Co2Ge2Si [P-3m1] was studied in DFT (LDA), where its mean density of states in a window of roughly ±0.2 eV centred on E_F equals 0.476 states/eV per atom.